Calculated properties

At the r²SCAN level, LaPt2Al9 in #141 shows a D(E_F) of 0.27 per eV per atom.
At the r²SCAN level, Ba2Au6GeSi in C2/m shows a D(E_F) of 0.35 per eV per atom.
According to r²SCAN, Ba2NiRhGa6 in R-3m has a D(E_F) of 0.37 per eV per atom.
At the r²SCAN level, SrAgIn5 in P4/mmm shows a D(E_F) of 0.45 per eV per atom.
According to r²SCAN, Hf2MnZn in P4/mmm has a D(E_F) of 0.73 per eV per atom.
At the r²SCAN level, Ca2Cu3GaGe4 in #115 shows a D(E_F) of 0.22 per eV per atom.
According to r²SCAN, LaIr2B2C in #139 has a D(E_F) of 0.37 per eV per atom.
At the r²SCAN level, Sc2RuSi2 in #127 shows a D(E_F) of 0.46 per eV per atom.
At the r²SCAN+rVV10 level, ordered TlTe0.5Se1.5 in #15 shows a D(E_F) of 0.029 per eV per atom.
According to r²SCAN, Sc6Zn5 in Immm has a D(E_F) of 0.88 per eV per atom.
At the r²SCAN level, Zr3GeN2 in #194 shows a D(E_F) of 0.30 per eV per atom.
According to r²SCAN, ScAg4Zn5 in #123 has a D(E_F) of 0.36 per eV per atom.
At the r²SCAN level, Pd3Cu5Au3 in #8 shows a D(E_F) of 0.28 per eV per atom.
At the r²SCAN level, MgRu2Si in #225 shows a D(E_F) of 0.80 per eV per atom.
At the r²SCAN level, V2MoPt in P4/mmm shows a D(E_F) of 0.88 per eV per atom.
At the r²SCAN level, La2MnSi2 in #12 shows a D(E_F) of 0.097 per eV per atom.